When GeOsSe [Pmn2₁, no. 31] is calculated with r²SCAN+rVV10, the formation energy from the elements is -0.18 eV per atom.